Relaxed structures from a DFT study of Ru substituting for Cu at the (112)[1-10] symmetric tilt grain boundary in θ-CuAl2

They can include metastable forms and reference structures, such as a clean host or a free molecule. Learned potentials proposed many of the starting structures, and made any amorphous part.

A bicrystal and its third vector (Al92Cu45Ru), relaxed in r2SCAN:
138
Lattice="8.4873 4.8752 -0.0089 0 9.7504 -0.0126 -0.0072 -0.0313 24.1693" pbc="T T T"
Cu 2.205 10.492 0.029
Al 5.258 6.22 0.244
Cu 5.411 8.663 0.206
Al 5.377 11.348 0.302
Al 1.02 3.472 0.866
Al 1.044 8.425 1.048
Cu 3.243 7.183 1.648
Cu 7.333 7.247 1.552
Cu 7.438 12.094 1.563
Cu 3.238 2.309 1.65
Al 6.686 4.679 1.798
Al 3.843 9.614 1.832
Al 3.938 4.65 1.854
Al 6.823 9.656 1.857
Al 1.087 1.109 2.409
Al 1.131 5.9 2.401
Al 5.324 7.291 3.101
Al 5.344 12.128 3.08
Cu 7.455 6.044 3.747
Al 2.425 3.535 3.83
Cu 3.229 6.001 3.823
Al 2.44 8.405 3.831
Al 8.254 8.433 3.794
Cu 3.22 10.895 3.834
Cu 7.493 10.934 3.801
Al 8.259 13.332 3.773
Al 5.353 4.734 4.47
Al 5.35 9.621 4.471
Al 1.097 1.224 5.229
Al 1.118 6.109 5.236
Al 4.002 2.378 5.904
Cu 3.224 4.81 5.917
Cu 7.476 4.847 5.853
Al 3.988 7.25 5.91
Al 6.704 7.284 5.859
Cu 3.226 9.693 5.908
Cu 7.474 9.731 5.869
Al 6.712 12.171 5.88
Al 1.101 3.574 6.539
Al 1.101 8.442 6.537
Al 5.358 4.902 7.29
Al 5.346 9.791 7.299
Al 8.26 6.139 7.925
Cu 7.475 8.529 7.934
Al 8.28 11.025 7.946
Cu 3.231 3.626 8.009
Al 2.459 6.062 8.017
Cu 3.221 8.487 7.999
Al 2.445 10.953 7.977
Cu 7.483 13.413 7.971
Al 5.343 7.243 8.607
Al 5.358 12.138 8.631
Al 1.113 8.692 9.336
Al 1.084 3.661 9.357
Al 6.754 9.875 9.849
Al 6.773 4.968 9.914
Al 3.923 9.694 10.032
Cu 3.201 2.352 10.104
Cu 3.214 7.252 10.133
Cu 7.39 7.382 10.125
Al 3.859 4.768 10.153
Cu 7.416 12.263 10.22
Al 1.064 6.13 10.798
Al 1.141 1.453 11.227
Al 5.36 6.638 11.401
Al 5.217 11.59 11.394
Al 0.267 8.739 11.849
Al 8.461 8.754 11.872
Cu 5.932 9.102 11.974
Cu 6.344 4.052 12.142
Cu 3.115 5.973 12.343
Al 3.205 8.401 12.313
Al 3.058 3.233 12.399
Al 7.446 11.14 12.877
Al 7.393 6.114 13.226
Cu 1.13 7.34 13.635
Ru 0.986 2.497 13.656
Cu 5.209 7.4 13.717
Cu 5.254 12.257 13.746
Al 1.629 4.926 13.928
Al 4.684 4.949 13.894
Al 1.822 9.919 13.913
Al 4.57 9.914 13.942
Al 7.367 8.683 14.47
Al 7.392 13.412 14.516
Al 3.101 2.429 15.143
Al 3.146 7.273 15.144
Al 0.221 1.26 15.842
Cu 1.03 8.512 15.848
Cu 5.22 3.662 15.93
Al 6.016 6.146 15.935
Al 0.233 6.154 15.915
Cu 5.27 8.55 15.908
Al 6.052 11.027 15.928
Cu 0.994 3.693 15.958
Al 3.133 4.98 16.589
Al 3.132 9.823 16.557
Al 7.35 8.486 17.348
Al 7.378 13.34 17.315
Cu 0.997 9.732 17.93
Al 1.758 2.403 17.995
Cu 1.002 4.853 18
Cu 5.252 4.86 18.01
Al 1.769 7.296 17.969
Al 4.478 7.305 17.992
Cu 5.238 9.752 18.006
Al 4.474 12.184 17.999
Al 7.378 6.111 18.616
Al 7.363 11.001 18.645
Al 3.13 4.793 19.411
Al 3.11 9.649 19.379
Al 0.188 3.541 20.044
Al 0.207 8.434 20.026
Cu 0.989 1.157 20.051
Al 6.033 3.605 20.086
Cu 0.994 6.054 20.056
Cu 5.251 6.074 20.089
Al 6.016 8.495 20.088
Cu 5.241 10.937 20.106
Al 3.11 2.427 20.718
Al 3.122 7.321 20.726
Al 7.371 5.862 21.416
Al 7.382 10.872 21.442
Al 1.708 4.686 21.953
Al 1.743 9.588 21.959
Al 4.535 4.866 22.123
Cu 5.271 7.291 22.22
Al 4.601 9.775 22.206
Cu 5.261 12.203 22.217
Cu 1.063 2.278 22.321
Cu 1.065 7.186 22.294
Al 7.428 8.416 22.825
Al 7.337 13.173 23.138
Al 3.225 2.984 23.492
Al 3.138 7.92 23.497
Al 8.243 5.795 23.951
Al 8.446 10.664 23.978
Cu 2.483 5.464 24.097
